Q: What does r²SCAN+U give for cubic CaCu<sub>3</sub>Ga<sub>2</sub>Sb<sub>2</sub>O<sub>12</sub> [Pn-3]?
A: The computed direct gap E<sub>g</sub>^dir is 2.59 eV and the computed electronic band gap E<sub>g</sub> with SOC included is 2.48 eV.

Q: What does DFT-HSE06 give for monoclinic Tl<sub>2</sub>V<sub>8</sub>O<sub>21</sub> [C2/m]?
A: The computed direct gap E<sub>g</sub>^dir is 2.56 eV, the computed electronic band gap E<sub>g</sub> with SOC included is 2.20 eV and the computed spin-orbit-corrected direct band-gap energy is 2.56 eV.